Relaxed structures from a DFT study of interstitial H at the perfect basal screw dislocation in GaN (P63mc)

They can include metastable forms and reference structures, such as a clean host or a free molecule. Learned potentials proposed many of the starting structures, and made any amorphous part.

The defect in the perfect supercell (Ga288HN288, charge +1), relaxed in r2SCAN:
577
Lattice="16.5425 -15.5511 0 16.5425 15.5511 0 0 0 12.7345" pbc="T T T"
N 18.368 -13.623 0.023
N 20.213 -11.015 0.006
Ga 18.379 -10.364 0.004
N 12.867 -8.415 0
N 18.379 -8.417 0.003
N 23.892 -8.42 0.001
Ga 9.193 -7.781 0
Ga 14.704 -7.775 0
Ga 20.218 -7.775 0.001
N 9.194 -5.828 0.001
N 14.706 -5.825 0.001
N 20.218 -5.825 0.001
N 25.731 -5.828 -0.001
Ga 7.358 -5.193 0
Ga 12.868 -5.186 0.001
Ga 18.381 -5.184 0.001
Ga 23.892 -5.189 -0.001
N 7.355 -3.238 0.001
N 12.868 -3.234 0.001
N 18.38 -3.233 0.001
N 23.893 -3.236 -0.001
Ga 9.196 -2.599 0.001
Ga 14.706 -2.594 0.001
Ga 20.218 -2.595 0
N 3.659 -0.655 0.027
N 9.192 -0.645 0.002
N 14.705 -0.642 0.001
N 20.219 -0.642 -0.001
Ga 7.36 -0.006 0.003
Ga 12.868 -0.004 0.001
Ga 18.38 -0.004 0
N 7.351 1.946 0.004
N 12.865 1.949 0.001
N 18.38 1.95 0
N 23.895 1.948 -0.001
Ga 3.68 2.591 0.012
Ga 9.192 2.587 0.002
Ga 14.704 2.587 0
Ga 20.219 2.586 -0.001
N 9.188 4.539 0.001
N 14.703 4.541 0
N 20.22 4.541 -0.001
N 25.735 4.54 -0.001
Ga 7.352 5.18 0.002
Ga 12.864 5.176 0
Ga 23.896 5.177 -0.001
N 23.898 7.131 -0.001
Ga 9.188 7.769 0
Ga 32.029 0.073 1.534
N 15.611 -13.572 1.584
Ga 17.455 -12.95 1.605
N 11.949 -11.01 1.591
N 17.46 -11.01 1.597
Ga 15.62 -10.362 1.593
Ga 21.14 -10.364 1.594
N 10.111 -8.419 1.592
N 15.624 -8.415 1.593
N 21.136 -8.417 1.593
Ga 11.948 -7.776 1.592
Ga 17.461 -7.773 1.594
Ga 22.976 -7.778 1.593
N 6.438 -5.83 1.592
N 11.95 -5.825 1.593
N 17.462 -5.824 1.593
N 22.974 -5.827 1.592
Ga 10.112 -5.189 1.593
Ga 15.624 -5.184 1.593
Ga 21.137 -5.186 1.592
Ga 26.648 -5.191 1.59
N 4.6 -3.24 1.593
N 10.111 -3.236 1.593
N 15.624 -3.233 1.592
N 21.137 -3.234 1.592
N 26.65 -3.237 1.589
Ga 6.443 -2.602 1.594
Ga 11.95 -2.596 1.593
Ga 17.462 -2.594 1.592
Ga 22.974 -2.597 1.591
Ga 28.483 -2.6 1.586
N 6.438 -0.647 1.595
N 11.948 -0.643 1.593
N 17.462 -0.641 1.592
N 22.975 -0.644 1.591
N 28.488 -0.644 1.588
Ga 4.617 0 1.601
Ga 10.113 -0.005 1.594
Ga 15.624 -0.003 1.592
Ga 21.137 -0.004 1.591
Ga 26.644 -0.005 1.59
N 4.596 1.948 1.6
N 10.108 1.948 1.594
N 21.138 1.949 1.591
N 26.652 1.948 1.59
N 15.623 1.95 1.592
Ga 6.441 2.59 1.596
Ga 11.947 2.586 1.593
Ga 17.461 2.587 1.591
Ga 22.975 2.586 1.591
Ga 28.484 2.591 1.59
N 6.431 4.54 1.594
N 11.945 4.54 1.592
N 17.461 4.542 1.591
N 22.978 4.539 1.591
Ga 10.108 5.178 1.593
Ga 15.622 5.176 1.591
Ga 21.14 5.174 1.591
Ga 26.651 5.18 1.591
N 10.107 7.131 1.592
N 15.623 7.134 1.59
N 21.141 7.129 1.591
Ga 11.944 7.767 1.591
Ga 17.462 7.763 1.59
Ga 22.98 7.766 1.592
N 11.945 9.723 1.589
N 17.463 9.728 1.587
Ga 15.612 10.338 1.586
Ga 21.145 10.352 1.592
N 15.624 12.305 1.58
Ga 17.485 12.802 1.551
N 0.853 -0.697 1.71
H 16.892 14.554 2.558
N 18.392 -13.574 3.194
Ga 14.692 -12.944 3.194
N 14.704 -11.002 3.186
N 20.221 -10.999 3.188
Ga 12.862 -10.365 3.184
Ga 18.382 -10.362 3.189
N 12.867 -8.416 3.184
N 18.38 -8.415 3.186
N 23.892 -8.419 3.185
Ga 9.193 -7.781 3.184
Ga 14.704 -7.774 3.185
Ga 20.219 -7.776 3.186
N 9.194 -5.828 3.185
N 14.706 -5.824 3.185
N 20.218 -5.825 3.184
N 25.731 -5.828 3.182
Ga 7.358 -5.192 3.185
Ga 12.868 -5.186 3.185
Ga 18.381 -5.184 3.185
Ga 23.893 -5.188 3.184
N 7.355 -3.238 3.186
N 12.867 -3.234 3.185
N 18.38 -3.233 3.184
N 23.894 -3.235 3.183
N 29.409 -3.236 3.178
Ga 3.689 -2.609 3.186
Ga 9.196 -2.598 3.186
Ga 14.706 -2.594 3.185
Ga 20.218 -2.595 3.184
Ga 25.73 -2.598 3.182
N 3.712 -0.648 3.197
N 9.193 -0.645 3.186
N 14.705 -0.642 3.184
N 20.218 -0.642 3.183
N 25.732 -0.645 3.182
N 31.255 -0.639 3.165
Ga 7.361 -0.005 3.189
Ga 12.868 -0.004 3.185
Ga 18.38 -0.004 3.184
Ga 23.892 -0.005 3.183
Ga 29.393 -0.005 3.185
N 7.351 1.947 3.188
N 12.865 1.949 3.185
N 18.38 1.95 3.183
N 23.895 1.948 3.183
N 29.409 1.947 3.182
Ga 3.699 2.613 3.192
Ga 9.193 2.587 3.186
Ga 14.704 2.587 3.184
Ga 20.218 2.586 3.183
Ga 25.731 2.587 3.183
N 9.188 4.54 3.185
N 14.703 4.541 3.183
N 20.219 4.541 3.183
N 25.735 4.539 3.183
Ga 7.352 5.181 3.187
Ga 12.864 5.177 3.184
Ga 18.381 5.176 3.183
Ga 23.896 5.177 3.183
N 12.864 7.132 3.183
N 18.382 7.133 3.182
N 23.898 7.131 3.184
Ga 9.188 7.77 3.184
Ga 14.701 7.764 3.184
Ga 20.224 7.762 3.184
N 14.702 9.722 3.182
N 20.226 9.719 3.184
Ga 18.39 10.337 3.19
Ga 12.861 10.357 3.181
N 18.389 12.304 3.179
Ga 14.697 12.943 3.176
Ga 1.952 0.07 3.275
N 15.626 -13.596 4.772
Ga 17.458 -12.945 4.793
N 11.949 -11.011 4.775
N 17.461 -11.003 4.78
Ga 15.622 -10.361 4.779
Ga 21.141 -10.364 4.784
N 10.112 -8.419 4.776
N 15.624 -8.414 4.777
N 21.137 -8.416 4.779
Ga 11.948 -7.778 4.777
Ga 17.462 -7.774 4.778
Ga 22.976 -7.778 4.777
N 6.437 -5.829 4.777
N 11.95 -5.826 4.777
N 17.462 -5.824 4.777
N 22.975 -5.826 4.775
Ga 10.113 -5.189 4.777
Ga 15.624 -5.185 4.777
Ga 21.137 -5.186 4.776
Ga 26.648 -5.191 4.774
N 4.599 -3.238 4.778
N 10.111 -3.236 4.777
N 15.624 -3.233 4.776
N 21.137 -3.234 4.775
N 26.651 -3.237 4.773
Ga 6.442 -2.602 4.779
Ga 11.95 -2.596 4.777
Ga 17.462 -2.594 4.776
Ga 22.974 -2.597 4.775
Ga 28.486 -2.601 4.773
N 0.929 -0.639 4.765
N 6.447 -0.648 4.784
N 11.948 -0.643 4.777
N 17.461 -0.642 4.775
N 22.975 -0.644 4.774
N 28.49 -0.646 4.773
Ga 4.626 -0.003 4.801
Ga 10.112 -0.005 4.779
Ga 15.624 -0.004 4.776
Ga 21.137 -0.005 4.775
Ga 26.647 -0.006 4.774
Ga 32.164 0.009 4.775
N 4.597 1.948 4.783
N 10.108 1.948 4.779
N 15.623 1.95 4.776
N 21.138 1.949 4.775
N 26.653 1.947 4.774
Ga 6.441 2.59 4.782
Ga 11.947 2.587 4.777
Ga 17.461 2.586 4.775
Ga 22.975 2.586 4.774
Ga 28.486 2.589 4.776
N 6.432 4.541 4.779
N 11.945 4.54 4.776
N 17.461 4.541 4.774
N 22.977 4.539 4.775
Ga 10.108 5.178 4.777
Ga 15.622 5.176 4.775
Ga 21.139 5.175 4.775
Ga 26.651 5.179 4.775
N 10.107 7.132 4.776
N 15.623 7.131 4.774
N 21.141 7.13 4.776
Ga 11.944 7.768 4.775
Ga 17.461 7.763 4.776
Ga 22.979 7.767 4.776
N 11.945 9.723 4.773
N 17.461 9.721 4.775
Ga 15.623 10.358 4.772
Ga 21.145 10.356 4.778
N 15.628 12.32 4.765
Ga 17.468 12.943 4.777
N 18.38 -13.605 6.373
Ga 14.701 -12.958 6.369
N 14.706 -11.009 6.368
N 20.218 -11.011 6.371
Ga 12.866 -10.369 6.367
Ga 18.382 -10.365 6.374
N 12.868 -8.418 6.367
N 18.38 -8.417 6.37
N 23.893 -8.42 6.369
Ga 9.193 -7.781 6.367
Ga 14.705 -7.775 6.369
Ga 20.218 -7.776 6.371
N 9.193 -5.828 6.368
N 14.706 -5.825 6.369
N 20.218 -5.825 6.368
N 25.731 -5.828 6.366
Ga 7.357 -5.192 6.369
Ga 12.868 -5.186 6.368
Ga 18.381 -5.185 6.369
Ga 23.893 -5.189 6.367
N 7.355 -3.238 6.371
N 12.867 -3.234 6.369
N 18.38 -3.233 6.368
N 23.894 -3.236 6.366
N 29.411 -3.236 6.362
Ga 3.682 -2.601 6.37
Ga 9.195 -2.598 6.37
Ga 14.706 -2.595 6.368
Ga 20.218 -2.595 6.367
Ga 25.73 -2.598 6.365
N 3.677 -0.645 6.374
N 9.194 -0.645 6.372
N 14.704 -0.642 6.368
N 20.218 -0.643 6.366
N 25.732 -0.645 6.364
N 31.251 -0.644 6.356
Ga 1.841 -0.006 6.385
Ga 7.362 -0.006 6.378
Ga 12.867 -0.004 6.369
Ga 18.38 -0.004 6.367
Ga 23.892 -0.006 6.366
Ga 29.406 -0.005 6.364
N 7.352 1.946 6.374
N 12.865 1.949 6.369
N 18.38 1.949 6.367
N 23.895 1.948 6.366
N 29.411 1.947 6.365
Ga 3.678 2.59 6.376
Ga 9.192 2.587 6.371
Ga 14.704 2.586 6.368
Ga 20.218 2.586 6.367
Ga 25.731 2.587 6.366
N 9.188 4.539 6.369
N 14.703 4.54 6.367
N 20.219 4.54 6.367
N 25.735 4.539 6.367
Ga 7.352 5.18 6.371
Ga 12.865 5.177 6.367
Ga 18.381 5.176 6.367
Ga 23.896 5.177 6.367
N 12.865 7.132 6.366
N 18.382 7.131 6.366
N 23.898 7.131 6.367
Ga 9.188 7.77 6.368
Ga 14.702 7.767 6.365
Ga 20.221 7.766 6.367
N 14.704 9.724 6.362
N 20.22 9.723 6.367
Ga 12.864 10.359 6.364
Ga 18.384 10.355 6.367
N 18.384 12.315 6.363
Ga 14.703 12.951 6.361
N 15.623 -13.604 7.958
Ga 17.459 -12.962 7.966
N 11.949 -11.012 7.958
N 17.462 -11.013 7.964
Ga 15.623 -10.367 7.96
Ga 21.138 -10.371 7.964
N 10.112 -8.42 7.959
N 15.624 -8.418 7.96
N 21.136 -8.42 7.962
Ga 11.949 -7.779 7.959
Ga 17.462 -7.776 7.962
Ga 22.974 -7.78 7.961
N 6.436 -5.829 7.96
N 11.95 -5.827 7.96
N 17.462 -5.826 7.961
N 22.974 -5.828 7.959
Ga 10.113 -5.189 7.96
Ga 15.625 -5.185 7.96
Ga 21.137 -5.187 7.96
Ga 26.649 -5.191 7.957
N 4.597 -3.238 7.96
N 10.111 -3.236 7.961
N 15.624 -3.233 7.96
N 21.137 -3.235 7.959
N 26.651 -3.237 7.956
Ga 6.438 -2.6 7.962
Ga 11.95 -2.596 7.96
Ga 17.462 -2.594 7.96
Ga 22.974 -2.597 7.958
Ga 28.486 -2.6 7.954
N 0.915 -0.648 7.968
N 6.431 -0.646 7.966
N 11.948 -0.643 7.962
N 17.462 -0.642 7.959
N 22.974 -0.644 7.957
N 28.49 -0.646 7.952
Ga 4.598 -0.007 7.969
Ga 10.112 -0.005 7.964
Ga 15.624 -0.004 7.96
Ga 21.136 -0.005 7.958
Ga 26.648 -0.006 7.955
Ga 32.161 -0.004 7.953
N 4.592 1.945 7.968
N 10.107 1.948 7.963
N 15.623 1.949 7.959
N 21.138 1.948 7.958
N 26.652 1.947 7.957
Ga 6.433 2.587 7.965
Ga 11.947 2.587 7.961
Ga 17.461 2.586 7.958
Ga 22.975 2.586 7.957
Ga 28.487 2.588 7.956
N 6.43 4.538 7.962
N 11.945 4.54 7.959
N 17.461 4.54 7.958
N 22.977 4.54 7.958
Ga 10.108 5.178 7.961
Ga 15.622 5.176 7.958
Ga 21.139 5.176 7.958
Ga 26.652 5.179 7.958
N 10.107 7.131 7.959
N 15.623 7.132 7.957
N 21.14 7.131 7.958
Ga 11.944 7.768 7.958
Ga 17.461 7.765 7.957
Ga 22.979 7.767 7.959
N 11.945 9.723 7.955
N 17.461 9.723 7.955
Ga 15.622 10.357 7.954
Ga 21.142 10.357 7.959
N 15.623 12.314 7.952
Ga 17.459 12.946 7.955
Ga 14.699 -12.959 9.545
Ga 12.865 -10.369 9.55
N 25.73 -5.829 9.549
N 23.893 -3.237 9.55
N 29.407 -3.238 9.546
Ga 25.729 -2.599 9.547
N 25.73 -0.646 9.545
N 31.244 -0.647 9.542
Ga 23.891 -0.006 9.548
Ga 29.402 -0.005 9.543
N 23.895 1.948 9.549
N 29.408 1.947 9.549
Ga 20.219 2.585 9.55
Ga 25.73 2.587 9.548
N 14.703 4.54 9.55
N 20.22 4.539 9.55
N 25.734 4.539 9.549
Ga 18.381 5.175 9.549
Ga 23.895 5.177 9.55
N 12.864 7.131 9.55
N 18.382 7.13 9.547
N 23.897 7.131 9.55
Ga 14.702 7.766 9.547
Ga 20.221 7.765 9.549
N 14.702 9.722 9.546
Ga 12.862 10.358 9.547
Ga 18.383 10.353 9.544
N 18.381 12.312 9.544
Ga 14.699 12.948 9.541
N 18.376 -13.61 9.563
N 14.705 -11.01 9.551
N 20.216 -11.015 9.556
Ga 18.381 -10.37 9.555
N 12.868 -8.418 9.551
N 18.38 -8.42 9.554
N 23.892 -8.421 9.553
Ga 9.193 -7.781 9.55
Ga 14.705 -7.776 9.551
Ga 20.218 -7.778 9.553
N 9.193 -5.828 9.551
N 14.706 -5.825 9.552
N 20.218 -5.827 9.552
Ga 7.357 -5.192 9.55
Ga 12.868 -5.186 9.551
Ga 18.381 -5.185 9.552
Ga 23.892 -5.189 9.55
N 7.355 -3.237 9.552
N 12.868 -3.234 9.552
N 18.381 -3.234 9.551
Ga 3.679 -2.605 9.55
Ga 9.195 -2.598 9.552
Ga 14.706 -2.595 9.552
Ga 20.218 -2.595 9.551
N 3.67 -0.648 9.563
N 9.188 -0.644 9.555
N 14.705 -0.642 9.552
N 20.218 -0.642 9.55
Ga 1.837 -0.008 9.553
Ga 7.353 -0.007 9.557
Ga 12.868 -0.004 9.553
Ga 18.38 -0.004 9.551
N 7.348 1.946 9.557
N 12.866 1.949 9.552
N 18.38 1.949 9.55
Ga 3.675 2.587 9.558
Ga 9.189 2.586 9.554
Ga 14.704 2.586 9.551
N 9.187 4.539 9.553
Ga 7.35 5.178 9.554
Ga 12.865 5.177 9.551
Ga 9.188 7.769 9.551
N 20.22 9.722 9.55
N 15.619 -13.603 11.142
Ga 17.452 -12.96 11.146
N 11.948 -11.01 11.141
Ga 15.623 -10.363 11.14
Ga 21.136 -10.371 11.146
N 10.111 -8.419 11.142
N 15.625 -8.416 11.143
N 21.135 -8.421 11.146
Ga 11.948 -7.777 11.142
Ga 17.462 -7.774 11.144
Ga 22.974 -7.78 11.144
N 6.438 -5.83 11.142
N 11.95 -5.826 11.143
N 17.462 -5.825 11.144
N 22.974 -5.828 11.143
Ga 10.112 -5.189 11.143
Ga 15.624 -5.185 11.143
Ga 21.137 -5.186 11.143
Ga 26.647 -5.192 11.14
N 4.6 -3.239 11.141
N 10.111 -3.236 11.144
N 15.624 -3.233 11.143
N 21.137 -3.235 11.143
N 26.649 -3.238 11.14
Ga 6.441 -2.603 11.143
Ga 11.95 -2.596 11.144
Ga 17.462 -2.594 11.143
Ga 22.974 -2.597 11.141
Ga 28.483 -2.602 11.136
N 11.948 -0.643 11.144
N 17.462 -0.642 11.143
N 22.975 -0.644 11.141
N 28.479 -0.648 11.129
Ga 4.598 -0.008 11.147
Ga 10.112 -0.005 11.145
Ga 15.624 -0.004 11.143
Ga 21.137 -0.005 11.142
Ga 26.64 -0.006 11.136
Ga 32.149 0.001 11.125
N 10.108 1.948 11.145
N 21.138 1.949 11.142
N 26.65 1.947 11.14
N 15.623 1.95 11.143
Ga 6.433 2.586 11.148
Ga 11.947 2.586 11.143
Ga 17.461 2.586 11.142
Ga 22.975 2.586 11.141
Ga 28.482 2.591 11.137
N 6.428 4.537 11.146
N 11.945 4.54 11.143
N 17.461 4.541 11.142
N 22.978 4.539 11.142
Ga 10.108 5.178 11.143
Ga 15.622 5.174 11.141
Ga 21.139 5.175 11.141
Ga 26.65 5.18 11.141
N 10.106 7.131 11.143
N 15.621 7.13 11.139
N 21.141 7.129 11.14
Ga 11.944 7.767 11.141
Ga 17.46 7.759 11.137
Ga 22.98 7.766 11.142
N 11.944 9.722 11.139
N 17.459 9.716 11.133
Ga 15.619 10.352 11.136
Ga 21.145 10.354 11.139
N 15.621 12.312 11.136
Ga 17.456 12.934 11.127
N 17.461 -11.015 11.15
N 0.906 -0.655 11.169
N 6.427 -0.647 11.152
N 4.587 1.942 11.155
Ga 14.687 -12.936 12.716
N 14.702 -10.998 12.732
Ga 12.86 -10.363 12.733
N 29.406 -3.237 12.73
Ga 3.693 -2.616 12.733
Ga 25.729 -2.598 12.732
N 25.732 -0.645 12.732
N 31.221 -0.648 12.705
Ga 1.869 0.011 12.681
Ga 23.891 -0.006 12.733
Ga 29.373 -0.002 12.716
N 29.405 1.949 12.731
Ga 25.73 2.587 12.733
Ga 18.381 5.176 12.733
N 12.863 7.131 12.733
N 18.382 7.133 12.732
Ga 14.7 7.762 12.73
Ga 20.225 7.759 12.733
N 14.7 9.719 12.727
N 20.228 9.716 12.733
Ga 18.391 10.324 12.717
Ga 12.859 10.357 12.73
N 18.399 12.292 12.702
Ga 14.696 12.942 12.723
